{"compound": "FeNiB2", "space_group": "Pmc2_1", "system": "shear strain of +1.5% between the [001] and [010] directions", "method": "PBE", "remark": "doubtful", "density of states within about 0.2 eV of the Fermi level [states/eV per atom]": 0.215}